Calculated properties

Calculations on the first transition state in the aqueous oxidation of the Si-Ge bond of Si(GeH3)2(OH)-GeH3 (a cluster model of SiGe) by H2O2 with NH3 (3 further explicit waters, etchant at 1 mol/L, its parts already together, multistep oxidation; at this point: Si-O forms) with ωB97M-V/SMD//B3LYP-D4 yield a Si(central)–Ge(leaving) Wiberg index of 0.93, a central Si atomic charge (IAO) of 0.69 e, an IAO charge on the leaving Ge of 0.18 e and a WBI(Si–O, forming) of 0.15.